Simulation summary

| Crystal | Symmetry | Case | Theory | Electron affinity χ [eV] |
|---|---|---|---|---|
| Cd2In2O5 | R3m | (11-20) surface plane, 7.1 Å thick layer | vdW-DF2 | 5.61 |